First-principles data

Within LAK on r2SCAN geometries, a Ga atom (bonded to 4 O at 1.79 to 1.86 Å) (the lower in coupling of 2 such) in amorphous phase of In-Ga-Zn-O with 1:3:2 cation stoichiometry (defect-free, melt-quenched sample 1) (remark: such values missed their lab check; a learned potential made the glass) is found to have a gallium-71 quadrupolar coupling C_Q of -17.9 MHz.
A Ga atom (bonded to 5 O; 3.29 Å from the defect) at interstitial H (charge -1; as a hydroxyl; nearest metals Ga at 2.4 Å, Ga at 2.5 Å, Ga at 2.9 Å, In at 3.1 Å and Ga at 3.3 Å) in amorphous phase of In-Ga-Zn-O with 1:4:1 cation stoichiometry was studied in HSE06 on r2SCAN geometries (remark: such values missed their lab check; a learned potential made the glass; metals trap two of the electrons, and in HSE06 such forms are almost never as stable as charge +1), where its gallium-71 quadrupolar coupling C_Q equals 16.3 MHz.
Within HSE06 on r2SCAN geometries, a Ga atom (bonded to 4 O; 3.73 Å from the defect) at an O vacancy (charge 0; the missing O was bonded to 2 In and 2 Zn; nearest metals In at 2.1 Å, In at 2.1 Å, Zn at 2.5 Å, Zn at 2.6 Å and Ga at 3.7 Å) in amorphous InGaZnO$_4$ with a low mass density of 5.24 g cm⁻³ (remark: such values missed their lab check; a learned potential made the glass; includes a lasting rearrangement of the glass) is found to have a gallium-71 quadrupolar coupling C_Q of 6.7 MHz.
A Ga atom (bonded to 4 O; to 5 O without the defect; 2.66 Å from the defect) at interstitial H (charge +1; as a hydroxyl; nearest metals Ga at 2.4 Å, Ga at 2.4 Å, Ga at 2.7 Å, Ga at 2.7 Å and Ga at 2.7 Å) in amorphous Ga2O3 was studied in HSE06 on r2SCAN geometries (remark: such values missed their lab check; a learned potential made the glass), where its gallium-71 quadrupolar coupling C_Q equals 19.1 MHz.
Within r²SCAN, a Ga atom (bonded to 4 O; 3.51 Å from the defect) at an O vacancy holding two H (charge 0; as two H on metals; the missing O was bonded to 2 Ga and 1 Zn; nearest metals Ga at 1.8 Å, Zn at 1.9 Å, Ga at 2.2 Å, Zn at 3.2 Å and Ga at 3.2 Å) in amorphous Ga-Zn oxide (Ga:Zn = 1:1) (remark: such values missed their lab check; a learned potential made the glass) is found to have a gallium-71 quadrupolar coupling C_Q of -9.8 MHz and a η (EFG) of 0.82.
Within HSE06 on r2SCAN geometries, a Ga atom (bonded to 4 O; 3.65 Å from the defect) at an O vacancy (charge +2; the missing O was bonded to 1 In and 2 Ga; nearest metals Ga at 1.7 Å, Ga at 1.9 Å, In at 2.2 Å, In at 3.2 Å and Ga at 3.5 Å) in amorphous In-Ga oxide (In:Ga = 1:2) (remark: such values missed their lab check; a learned potential made the glass) is found to have a gallium-71 quadrupolar coupling C_Q of -14.4 MHz.
A Ga atom (bonded to 4 O at 1.83 to 1.90 Å) in amorphous phase of In-Ga-Zn-O with 2:3:1 cation stoichiometry (defect-free, melt-quenched sample 1) was studied in r²SCAN (remark: such values missed their lab check; a learned potential made the glass), where its gallium-71 quadrupolar coupling C_Q equals 7.6 MHz and its η (EFG) equals 0.25.
A Ga atom (bonded to 4 O; 3.94 Å from the defect) at an O vacancy (charge 0; the missing O was bonded to 1 In and 3 Ga; nearest metals Ga at 1.3 Å, In at 2.2 Å, Ga at 2.4 Å, Ga at 3.0 Å and In at 3.5 Å) in a-InGaO (In:Ga = 1:5) was studied in LAK on r2SCAN geometries (remark: such values missed their lab check; a learned potential made the glass), where its gallium-71 quadrupolar coupling C_Q equals 23.1 MHz.